{"compound": "Na2Rh", "space_group": "Fm-3m", "method": "DFT-r2SCAN", "ΔEf [eV atom⁻¹]": 0.8}
{"compound": "CdBe6S7", "space_group": "R3m", "method": "DFT-r2SCAN", "volume [Å^3/atom]": 16}
{"compound": "Al5P4Sb", "space_group": "I-4", "method": "DFT (LDA)", "remark": "doubtful: it includes the strain energy of another functional's geometry", "ΔEf [eV atom⁻¹]": -0.5}
{"compound": "NaAlSe2", "space_group": "C2/c", "system": "-0.8% biaxial strain in the (001) plane", "method": "r2SCAN-L", "volume [Å^3/atom]": 24}
{"compound": "ordered AlP0.75As0.25", "space_group": "Amm2", "system": "under biaxial strain of -4.5% in the (010) plane, other dimensions fixed", "method": "DFT-HSE06", "calculated minimum vertical band gap [eV]": 1.531}
{"compound": "Lu2H2ClI3", "space_group": "P3m1", "method": "LDA (VWN)", "calculated minimum vertical band gap [eV]": 2.966}
{"compound": "Cd7S6Se", "space_group": "R3m", "method": "BEEF-vdW", "ΔEf [eV atom⁻¹]": -0.7}
{"compound": "MgCu2SnSeTe3", "space_group": "Cm", "method": "DFT-PBEsol", "isotropic shear modulus μ (Hill approximation) [GPa]": 18.37, "E_VRH [GPa]": 49.25, "Voigt-Reuss-Hill Poisson ratio ν_VRH": 0.340, "longitudinal sound speed in the polycrystalline material [km/s]": 3.726, "speed of sound (shear waves, polycrystal) [km/s]": 1.833, "Debye temperature from elastic constants [K]": 202.3}
{"compound": "V2GaC", "space_group": "R3m", "method": "DFT-HSE06", "remark": "without LO-TO splitting", "highest phonon wavenumber at q = 0 (without LO–TO splitting) [cm⁻¹]": 708}
{"compound": "tetragonal TaNi3", "system": "ε_biax = -1.2% in the (001) plane", "method": "DFT-HSE06", "density of states N(E) averaged over approximately EF ± 0.2 eV [states/eV per atom]": 0.250, "Fermi velocity averaged over the Fermi surface [10⁵ m/s]": 6.464, "strain energy [meV/atom]": 4.278, "mean in-plane normal stress in the tension-positive convention [GPa]": -4.742}
{"compound": "ordered Cs0.5RbNa1.5As", "space_group": "R-3m", "method": "MACE-MPA-0 (machine-learned potential)", "volume [Å^3/atom]": 41}
{"compound": "ordered Ba0.25Sr0.25Ca0.5I2", "space_group": "Immm", "method": "PBEsol+D3(BJ)", "volume [Å^3/atom]": 44}